formula & space group & system & method & remark & result \\
\hline
monoclinic HfO2 & P21/c, no. 14 & Ca replacing Hf neighboring W replacing Hf, ground-state structure at each charge state q & DFT (r2SCAN) & the supercell may bias an open shell's anisotropy; not checked against measurements & ∂E^f/∂ε_biax, (001) plane, tensile ε > 0, q = -2, E_F = VBM -155 meV/%; strain coefficient of the formation energy for uniaxial stress along [100], tension positive, charge state q = -2, E_F = VBM -123 meV/% \\
beta-Ga2O3 & C2/m, no. 12 & Ca replacing Ga neighboring the O vacancy, ground-state structure at each charge state q & DFT (r2SCAN) & the supercell may bias an open shell's anisotropy; not checked against measurements & ∂E^f/∂ε_biax, (001) plane, tensile ε > 0, q = +2, E_F = VBM -75 meV/%; strain coefficient of the formation energy for uniaxial stress along [100], tension positive, charge state q = +2, E_F = VBM 34 meV/% \\
hafnon (HfSiO4) & - & N replacing O neighboring Y replacing Hf, ground-state structure at each charge state q & hybrid DFT (HSE06) & the pair may not be bound; the supercell may bias an open shell's anisotropy; not checked against measurements & ∂E^f/∂ε_biax, (001) plane, tensile ε > 0, q = -1, E_F = VBM -223 meV/%; strain derivative of the defect formation energy for uniaxial stress along [100] (tensile strain positive), charge state -1, E_F at the VBM, minimum over defect orientations -129 meV/%; formation energy change per unit tensile strain under [100] uniaxial stress, highest value over orientations, q = -1, E_F at the valence band maximum -83 meV/% \\
α-quartz SiO2 & - & Hf replacing Si neighboring Hf replacing Si, ground-state structure at each charge state q & hybrid DFT (HSE06) & the supercell may bias an open shell's anisotropy; depends on the cell's size; not checked against measurements & ∂E^f/∂ε_biax, (001) plane, tensile ε > 0, q = +1, E_F = VBM -79 meV/%; strain derivative of the defect formation energy for uniaxial stress along [100] (tensile strain positive), charge state +1, E_F at the VBM, minimum over defect orientations -60 meV/%; formation energy change per unit tensile strain under [100] uniaxial stress, highest value over orientations, q = +1, E_F at the valence band maximum -1 meV/% \\